{"compound": "ZrSiO4", "space_group": "I4_1/amd, No. 141", "system": "F(O)–N(O) complex, charge +1, spin 1/2, about Cs symmetry, nucleus: N with 1 Si at 1.74 Å and 2 Zr at 2.22 to 2.30 Å, part of the defect and with the most spin", "method": "HSE06", "smallest-magnitude principal value of the ¹⁴N hyperfine tensor [MHz]": -14.9, "intermediate-magnitude principal value of the ¹⁴N hyperfine tensor [MHz]": -16.7, "A(¹⁴N) principal value (largest in magnitude) [MHz]": 101, "core contribution to A_iso(¹⁴N) [MHz]": -39.0}
{"compound": "fluorinated α-Al2O3 (0001) surface with an F coverage of 15.3 nm⁻²", "system": "ligand transfer F* + SiH2Cl2 → Cl* + SiH2FCl, which hands Cl to a top Al atom (originally bonded to 3 O and 3 F), 1.37 nm^2 surface supercell", "method": "RPBE//r2SCAN+rVV10", "remark": "not checked against measurements", "ΔE_ads before reaction (negative if bound) [eV]": 0.15, "reaction energy from the separated reactants to the separated products, in the surface's lowest form found [eV]": 0.92}
{"compound": "CoSi2", "space_group": "Fm-3m", "system": "Re migration by the interstitial mechanism", "method": "PBEsol on r2SCAN geometries", "remark": "not checked against measurements", "migration energy for three-dimensional diffusion [eV]": 2.99, "transition-state solution energy of Re, highest saddle, vs. elemental bulk Re [eV]": 3.42}
{"compound": "amorphous InGaZnO4 with a low mass density of 4.75 g cm⁻³", "system": "O atom (bonded to 2 In and 1 Ga; 3.50 Å from the defect) at an O vacancy with one H 4.3 Å away (charge +1; as H on metal; the missing O was bonded to 2 In and 1 Ga; the metals nearest to the vacant site are Ga at 1.9 Å, In at 2.4 Å, In at 2.9 Å, Zn at 3.3 Å and Zn at 4.0 Å)", "method": "r2SCAN", "remark": "not checked against measurements; a learned potential made the glass; without the cell's charged background, about 0.2 eV higher per unit of positive charge; with the core hole its sign may differ", "initial-state O 1s binding energy relative to the average for oxygen in the defect-free film [eV]": 0.11, "change in the atom's initial-state O 1s binding energy on introducing the defect [eV]": 0.17}
{"compound": "Co grown by thermal ALD on Co(0001) with the Co(Me-amd)2/O2/CH3OH sequence", "system": "doses: 10 Pa for 2 s then 100 Pa for 10 s then 100 Pa for 10 s, with 5 s purges, Me-amd: N,N'-dimethylacetamidinate", "method": "a mean-field microkinetic model on optB88-vdW//rev-vdW-DF2 (worse than guessing on published processes)", "remark": "this model missed its lab check; the model has no sink for the precursor's carbon, so any that stays limits growth; no sign that the precursor is stable; saturation is unsure, as dense layers rebuild the surface", "highest temperature of the ALD window, scanned from 50 to 400 °C [°C]": 400}
{"compound": "P42/nmc Hf0.5Zr0.5O2 with 1.56% of the anion sites occupied by N and 1.56% by F", "system": "0 GPa, Hf16Zr16O62NF quasirandom supercell, single configuration", "method": "HSE06 on r2SCAN+rVV10 geometries", "remark": "the same calculation in r2SCAN+rVV10 missed its lab check", "E − E_Pca2_1 [meV per formula unit]": 56.4}
{"compound": "amorphous oxide of In and Ga in the atomic ratio 1:2", "system": "O atom (bonded to 1 In and 2 Ga at 1.89 to 2.06 Å), pristine, quenched model 3", "method": "r2SCAN", "remark": "such values missed their lab check; a learned potential made the glass", "NQCC C_Q for ¹⁷O [MHz]": 4.59, "quadrupolar asymmetry": 0.59}
{"compound": "adsorbed Si2H6 on the mixed Ru/Si-terminated (110) surface of CsCl-type RuSi with a precoverage of 7.2 Cl atoms per nm²", "system": "cell cross-section 0.97 nm^2", "method": "rev-vdW-DF2", "remark": "the surface itself rearranges; the layer rearranges into a higher form than its reference, and a lower one may exist", "Bader charge on the adsorbate (net) [e]": 0.33, "adsorption-induced work function change [eV]": -0.40, "ω_max of the adsorbate (harmonic) [cm⁻¹]": 2162}
{"compound": "monocation [Fe(C8H4O4)(H2O)4]⁺ in water solution", "system": "octahedral, sextet, ligand bound by 2 carboxyl O; ligand, in any protonation state: phthalate", "method": "ωB97M-V/SMD//B3LYP-D4 with no outer waters", "E_HOMO [eV]": -9.583, "orbital energy of the possibly diffuse LUMO [eV]": -1.771, "ΔE_solv (continuum model) [kJ mol⁻¹]": -470.8, "electric dipole moment μ (centre-of-mass origin) [D]": 25.49}
{"compound": "P at the coherently matched interface of an h-BN bilayer with Cu(111)", "system": "areal solute density 1/0.66 nm⁻², commensurate 1:1 surface cells, θ = 0°, ε(BN) = 0.7%, 0.7%", "method": "r2SCAN+rVV10", "remark": "the same calculation in r2SCAN missed its lab check; an idealized interface, with no sites tried inside the BN; includes a transfer of charge that parted faces wouldn't have", "solute-induced change in the work of separation per solute atom in the Rice-Wang model, solute on the BN side after fracture (negative = embrittling) [eV]": 4.45, "change in interfacial work of separation ΔW_sep per area, solute on the BN side after fracture [J/m^2]": 1.08}
{"compound": "BN", "space_group": "F-43m", "system": "interstitial Si, charge +2, no free-carrier scattering, 1e20 defects/cm³", "method": "r2SCAN + T-matrix and Boltzmann transport", "remark": "this method missed its lab check on dopants that give free carriers; the defect's scattering is probably a little low", "thermal conductivity (lattice part, 200 K) [W m-1 K-1]": 300, "thermal conductivity (lattice part, 400 K) [W m-1 K-1]": 204, "thermal conductivity (lattice part, 600 K) [W m-1 K-1]": 186}
{"compound": "bare Ge(100) slab with p(2×2) dimer buckling", "system": "Cl atom (bonded to B; one of 2 alike) of intact adsorbed BCl3, coverage 0.78 × 10¹⁴ cm⁻²", "method": "r2SCAN+rVV10", "remark": "partly dissociated, with a bond stretched by over 18%; at best metastable, as a reacted form is lower", "chlorine–boron bond length [Å]": 1.79, "vertical position with respect to the top non-H surface atom prior to adsorption [Å]": 2.9}
{"compound": "β-Ga2O3", "space_group": "C2/m, No. 12", "system": "Se(O), O sublattice position coordinated by 3 Ga atoms, mean separation 1.91 Å, total spin magnetization 0 μB (charge state +4), 1 μB (charge state +3), metastable state of the +4 defect", "method": "HISS", "remark": "it has rearranged away from the named sites; one charge is never the lowest (negative U)", "generalized coordinate change ΔQ, charge states +4/+3 [amu^½ Å]": 5.71, "largest shift in atomic position between the relaxed +4 and +3 charge states [Å]": 0.49}
{"compound": "interstitial Mg in amorphous Ni60Nb40", "system": "largest interstitial voids as initial sites, relaxed, arithmetic mean over sites", "method": "r2SCAN", "remark": "not checked against measurements; a learned potential made the glass; other atoms move most in some hops", "E_sol at the TS of the minimum-barrier hop (vs. bulk Mg) [eV]": 2.72}
{"compound": "initially bare Mo(100), then modified (added S: 1.3 per nm²)", "system": "recoil ejection of Mo from the surface, kick along the outward normal to the Mo atom, which has 9 Mo-Mo and 1 Mo-S bonds to the surface and lies 1.42 Å below the highest atom, 0.79 nm² cell at 0 K, one trajectory after a recoil of 7.485 eV", "method": "r2SCAN molecular dynamics", "normal component of the Mo kinetic energy after 14.84 fs [eV]": 6.21, "normal component of the Mo kinetic energy after 28.18 fs [eV]": 4.85, "normal component of the Mo kinetic energy after 46.5 fs [eV]": 3.51, "normal component of the Mo kinetic energy after 67.99 fs [eV]": 2.47, "normal component of the Mo kinetic energy after 93.04 fs [eV]": 1.66, "normal component of the Mo kinetic energy after 122.77 fs [eV]": 1.07}
{"compound": "wet chemical oxidation of the In-N bond in InN (cluster model InCl2(H2O)-NH2) by aqueous Br2", "system": "multistep oxidation in 1 M etchant with 3 extra explicit solvent waters", "method": "ωB97M-V/C-PCM//B3LYP-D4", "remark": "this method missed its lab check; rough, as its top isn't a saddle; the metal has fewer neighbors than in many solids, so may react far more easily than its film; the metal may hold too few waters; ωB97M-V's barriers on metals are below measured ones", "largest free energy barrier at 25 °C measured from the reactants or any preceding minimum [kJ mol⁻¹]": 65.8, "log10(k_Eyring/s⁻¹) per bond at 25 °C with 1 mol/L etchant": 1.3}
{"compound": "a P vacancy with added H near the interface of pseudomorphic In0.5Ga0.5As on InP(001)", "system": "2.3 Å into the InP from interface 1", "method": "r2SCAN", "remark": "one site in one model; not checked against measurements", "H binding energy at fixed charge state q = +2 (free-atom reference, positive = bound) [eV]": 2.92, "H binding energy at fixed charge state q = +1 (free-atom reference, positive = bound) [eV]": 1.96, "H binding energy at fixed charge state q = 0 (free-atom reference, positive = bound) [eV]": 2.57, "H binding energy at fixed charge state q = -1 (free-atom reference, positive = bound) [eV]": 2.10, "energy released on binding a free H atom when EF lies at the top of the In0.5Ga0.5As valence band [eV]": 2.22, "E_bind(H) (isolated-atom reference, exothermic positive, EF at midgap of In0.5Ga0.5As) [eV]": 2.27}
{"compound": "diamond (C)", "system": "Be(C)–Si(C) complex, charge -1, spin 1/2, about C3v symmetry, nucleus: C with 4 C at 1.53 to 1.56 Å, 3.77 Å from the atom with the most spin, mean of 3 alike", "method": "r2SCAN on HSE06 geometries", "remark": "in a test radical the isotropic part was over 25% off the all-electron value", "isotropic ¹³C hyperfine coupling constant [MHz]": 20.8, "dipolar ¹³C hyperfine coupling constant T (A∥ = a_iso + 2T) [MHz]": 3.05}
{"compound": "second transition state for cleavage of the Si-N bond in the silicon nitride cluster model Si(NH2)F2-NHSiH3 by aqueous H2F3⁻", "system": "3 further explicit waters, etchant at 1 mol/L, associative path; at this point: 3 H transfers", "method": "ωB97M-V/SMD//B3LYP-D4", "Si–N(leaving group) Wiberg bond index": 0.73, "IAO charge on the central Si atom [e]": 1.91, "IAO-derived partial atomic charge on the N being displaced [e]": -1.18}
{"compound": "reaction 3 MoF6(g) + 7 SiH3CH3(g) → Mo3Si(s) + 6 SiF3CH3(g) + 21/2 H2(g) + CH3(g)", "method": "ωB97M(2) with measured sublimation enthalpies and rev-vdW-DF2's formation energy of the solid", "remark": "the same calculation in ωB97M-V missed its lab check", "reaction enthalpy at 298 K [eV]": -25.39}
{"compound": "amorphous multicomponent oxide with In, Ga and Zn cations in a mole ratio of 1:4:1", "system": "O atom (bonded to 3 Ga at 1.82 to 1.97 Å), pristine, quenched model 5", "method": "r2SCAN", "remark": "such values missed their lab check; a learned potential made the glass", "NQCC C_Q for ¹⁷O [MHz]": 5.70, "quadrupolar asymmetry": 0.34}
{"compound": "bixbyite In2O3", "space_group": "Ia-3", "system": "interstitial C, charge +4, no free-carrier scattering", "method": "r2SCAN + T-matrix and Boltzmann transport", "remark": "this method missed its lab check on dopants that give free carriers; the defect's scattering is probably a little low", "defect density required to reduce the lattice thermal conductivity by 10% at 300 K [per cm³]": 1.4e+19, "defect density required to reduce the lattice thermal conductivity by 50% at 300 K [per cm³]": 2.5e+20}
{"compound": "ordered Hf0.5Zr0.5O2", "space_group": "Pc, No. 7", "system": "Sr(Hf)–Sr(Hf) complex, ferroelectric orthorhombic phase with alternating (001) planes of Hf and Zr, q = -2", "method": "r2SCAN", "remark": "such values missed their lab check, which had only other elements", "initial-state shift in Zr 3d core-electron binding energy (ΔCEBE) from its perfect-crystal value, for a single atom 3.1 Å from the defect center [eV]": -0.71}
{"compound": "amorphous oxide of Ga and Zn in the atomic ratio 1:2", "system": "O atom (bonded to 1 Ga and 3 Zn; 3.03 Å from the defect) at interstitial H (charge +1; as a hydroxyl; nearest metals Ga at 2.4 Å, Zn at 2.4 Å, Zn at 2.5 Å, Zn at 2.9 Å and Zn at 3.0 Å)", "method": "LAK on r2SCAN geometries", "remark": "such values missed their lab check; a learned potential made the glass; includes a lasting rearrangement of the glass; the sign means little, as η is near 1", "NQCC C_Q for ¹⁷O [MHz]": -2.37}